Computed values

| formula | space group | method | remark | highest phonon wavenumber at q = 0 (without LO–TO splitting) [1/cm] |
|---|---|---|---|---|
| SnHgCO | R3m | WC | without LO-TO splitting | 608 |